Formula	Theory	Remark	Migration barrier of the pair of substitutional Te and a vacancy on Ag sites [eV]
Te diffusion in fcc Ag (bulk)	RPBE	the same calculation in r2SCAN missed its lab check	0.57